Calculated properties

Task: estimate the r2SCAN+rVV10 result for C$_{14}$H$_{12}$CuN$_{2}$O$_{10}$ (P$\bar{1}$).
Answer: C 2p PDOS per atom integrated over occupied states 2.3, centroid of the occupied C 2p PDOS (E$_{VBM}$ = 0) -5.51 eV, O 2p PDOS per atom integrated over occupied states 4.7 and centroid of the occupied O 2p PDOS (E$_{VBM}$ = 0) -4.07 eV